{"formula": "CuAgCdSnS2Te2", "sg": "C2, #5", "xc": "DFT-r2SCAN", "mean distance d_avg of the 2 nearest atoms from the Sn site [Å]": 2.485}